Calculated properties

braggite PdPt3S4
functional: r2SCAN
density: 9.92 g/cm3
energy relative to the most stable decomposition products: 23 meV/atom
atomisation energy per atom: 4.62 eV/atom

FePd5CuIn (P4/mmm)
functional: r2SCAN
density: 10.78 g/cm3
energy relative to the most stable decomposition products: -5 meV/atom
atomisation energy per atom: 4.27 eV/atom
electronic density of states at the Fermi level N(E_F): 0.25 per eV per atom

Si7AsH7 (P1)
functional: r2SCAN+rVV10
density: 2.01 g/cm3
energy relative to the most stable decomposition products: 40 meV/atom
atomisation energy per atom: 3.52 eV/atom

PbBi2Po2 (P-3m1)
functional: r2SCAN+rVV10
density: 9.58 g/cm3
energy relative to the most stable decomposition products: 9 meV/atom
atomisation energy per atom: 2.80 eV/atom
electronic density of states at the Fermi level N(E_F): 0.03 per eV per atom

SrPbAlNbO6 (Imm2)
functional: r2SCAN
density: 6.25 g/cm3
energy relative to the most stable decomposition products: 288 meV/atom
atomisation energy per atom: 5.73 eV/atom

LiSrH2I (I4mm)
functional: r2SCAN
density: 3.41 g/cm3
atomisation energy per atom: 2.77 eV/atom

LiNbWO6 (R3)
functional: r2SCAN
density: 6.01 g/cm3
energy relative to the most stable decomposition products: 12 meV/atom
atomisation energy per atom: 6.24 eV/atom

Cu2Th3P2O4 (R-3m)
functional: r2SCAN
density: 8.84 g/cm3
atomisation energy per atom: 6.63 eV/atom